## film of rhombohedral PdCoO₂(01-15) on rutile iridium oxide (110)
r2SCAN+rVV10 results
work of separation: 2.10 J/m²
shortest distance across: 1.96 Å
contact potential: -1.79 eV

## film of tetragonal tungsten trioxide (001) on monoclinic hafnium triselenide (001)
r2SCAN+rVV10 results
work of separation: 0.21 J/m²
shortest distance across: 3.08 Å
interface dipole: 0.78 eV

## film of cubic Ca₃SnO(110) on cubic gallium phosphide (110)
r2SCAN+rVV10 results
work of separation: 1.10 J/m²
shortest distance across: 2.71 Å
interface dipole: -2.18 eV

## film of monoclinic molybdenum dioxide (10-1) on NaTl-type LiGa(111)
r2SCAN+rVV10 results
work of separation: 1.03 J/m²
shortest distance across: 1.82 Å
contact potential: 1.62 eV

## film of fcc nickel(110) on rhombohedral trinickel diselenide (01-12)
r2SCAN+rVV10 results
work of separation: 3.00 J/m²
shortest distance across: 2.35 Å
contact potential: -0.59 eV

## film of tetragonal SrGa₄(112) on trigonal hafnium diselenide (0001)
r2SCAN+rVV10 results
remark: this method failed a lab check: work of separation
work of separation: 0.58 J/m²

## P63/mmc Al5C3N(0001) on P63/mmc BaAgSb(0001)
r2SCAN+rVV10 results
work of separation: 0.41 J/m²
shortest distance across: 3.05 Å
interface dipole: 0.96 eV

## R-3m AgScO2(01-12) on Pm-3m BaSnO3(100)
r2SCAN+rVV10 results
work of separation: 1.23 J/m²
shortest distance across: 2.06 Å
interface dipole: 0.19 eV

## nickel monoaluminide (110) coating on La-ended lanthanum oxyorthosilicate (010) (X1 oxyorthosilicate structure)
r2SCAN+rVV10 results
remark: this method failed its lab check
work of separation: 1.03 J/m²
work of adhesion (at most twice the metal's surface energy): 1.03 J/m²
contact angle: 119 degrees

## film of cubic TmAu(111) on β-Mo₂N(001)
r2SCAN+rVV10 results
work of separation: 2.96 J/m²
shortest distance across: 2.27 Å
contact potential: -0.06 eV

## P-3m1 BaMg2Bi2(0001) on F-43m BAs(110)
r2SCAN+rVV10 results
work of separation: 0.53 J/m²
shortest distance across: 2.26 Å
interface dipole: -1.40 eV

## Pm-3m TiIr3(110) on Pnma LaRhO3(100)
r2SCAN+rVV10 results
remark: this method failed a lab check: work of separation
work of separation: 3.23 J/m²

## P4/mmm CoPt(101) on C2/m TaAs2(10-1)
r2SCAN+rVV10 results
work of separation: 2.23 J/m²
shortest distance across: 2.35 Å
contact potential: 0.14 eV

## film of tetragonal tantalum phosphide (101) on titanium dioxide (101) (I4₁/amd)
r2SCAN+rVV10 results
remark: this method failed a lab check: work of separation
work of separation: 1.06 J/m²

## Ibam V6Si5(010) on I4/mmm Na2HgO2(001)
r2SCAN+rVV10 results
remark: this method failed a lab check: work of separation
work of separation: 2.19 J/m²

## molybdenum(110) coating on La-ended lanthanum oxyorthosilicate (010) (X1 oxyorthosilicate structure)
r2SCAN+rVV10 results
remark: this method failed a lab check: a work of adhesion's change between two substrates
work of separation: 1.35 J/m²
work of adhesion (at most twice the metal's surface energy): 1.35 J/m²
contact angle: 127 degrees

## film of cubic K₂Pt(110) on tetragonal InGaAs₂(100) [zincblende (110)]
r2SCAN+rVV10 results
work of separation: 1.06 J/m²
shortest distance across: 2.45 Å
interface dipole: -2.62 eV

## R-3m PdCoO2(01-12) on Pnma MoO3(100)
r2SCAN+rVV10 results
remark: this method failed a lab check: work of separation
work of separation: 0.66 J/m²

## film of orthorhombic titanium digermanide (111) on stannite silver zinc tin sulfide (110)
r2SCAN+rVV10 results
remark: this method failed a lab check: work of separation
work of separation: 0.76 J/m²

## CuAu(101) on B-ended ZrB2(0001) (aluminium diboride structure)
r2SCAN+rVV10 results
work of separation: 3.39 J/m²
work of adhesion (at most twice the metal's surface energy): 2.81 J/m²
contact angle: 0 degrees
spacing: 1.90 Å

## molybdenum(110) coating on tantalum monoboride (111) (CrB structure)
r2SCAN+rVV10 results
work of separation: 5.15 J/m²
work of adhesion (at most twice the metal's surface energy): 5.15 J/m²
contact angle: 58 degrees
spacing: 1.88 Å

## film of cubic lanthanum phosphide (100) on cubic lutetium titanate (100)
r2SCAN+rVV10 results
work of separation: 0.80 J/m²
shortest distance across: 2.20 Å
interface dipole: -0.16 eV

## P21/m Bi2In4S9(100) on P-421m BaTe3(001)
r2SCAN+rVV10 results
work of separation: 0.34 J/m²
shortest distance across: 2.43 Å
interface dipole: 0.20 eV

## osmium(0001) coating on cadmium fluoride (110) (fluorite structure)
r2SCAN+rVV10 results
remark: this method failed a lab check: a work of adhesion's change between two substrates
work of separation: 1.26 J/m²
work of adhesion (at most twice the metal's surface energy): 1.26 J/m²
contact angle: 131 degrees

## F-43m BN(110) on Pnma P2O5(100)
r2SCAN+rVV10 results
work of separation: 0.26 J/m²
shortest distance across: 1.86 Å
interface dipole: 1.06 eV

## film of orthorhombic lanthanum scandate (100) on tetragonal AlInP₂(112) [zincblende (110)]
r2SCAN+rVV10 results
work of separation: 1.64 J/m²
shortest distance across: 1.79 Å
interface dipole: -1.39 eV

## cobalt aluminide (110) coating on tantalum disilicide (0001) (C40 structure)
r2SCAN+rVV10 results
work of separation: 4.23 J/m²
work of adhesion (at most twice the metal's surface energy): 4.23 J/m²
contact angle: 54 degrees
spacing: 2.07 Å

## film of bcc chromium(100) on cubic yttrium antimonide (100)
r2SCAN+rVV10 results
work of separation: 1.75 J/m²
shortest distance across: 2.68 Å
contact potential: -0.30 eV

## film of monoclinic Ni₃Sn₄(100) on orthorhombic gold(III) oxide (010)
r2SCAN+rVV10 results
remark: this method failed a lab check: work of separation
work of separation: 3.48 J/m²

## P4/mmm TaRu(110) on P-3m1 Pd3P2S8(0001)
r2SCAN+rVV10 results
remark: this method failed a lab check: work of separation
work of separation: 2.59 J/m²

## P-3m1 MgBe2N2(10-11) on Fm-3m CrN(100)
r2SCAN+rVV10 results
work of separation: 2.22 J/m²
shortest distance across: 1.74 Å
interface dipole: -0.94 eV

## film of bcc niobium(100) on vacancy-ordered double perovskite cesium zirconium chloride (100)
r2SCAN+rVV10 results
remark: this method failed a lab check: work of separation
work of separation: 0.29 J/m²